First-principles data

## Pb3CdSSe3 [P1, No. 1], gallium at the cadmium position, 1-in-4 replacement
rev-vdW-DF2 results
remark: doubtful: it includes the strain energy of another functional's geometry
substitution energy: 0.73 eV